Task: estimate the WC result for hexagonal close-packed Zn.
Answer: mean Fermi velocity 14.61 10⁵ m/s

Task: estimate the r2SCAN+D3(BJ)-ATM result for Nb3CN (R3m, #160).
Answer: resistivity times mean free path, ρλ (along c) 9.266 10⁻¹⁶ Ω m²